DFT results

Calculations on Ni3OF5 (P1) with r2SCAN+U yield a single-crystal elastic constant C24 of -19.6 GPa, a single-crystal elastic constant C25 of 0.3 GPa, a single-crystal elastic constant C26 of -0.2 GPa, a single-crystal elastic constant C34 of -20.1 GPa, a single-crystal elastic constant C35 of 0.5 GPa and a single-crystal elastic constant C36 of 0.1 GPa.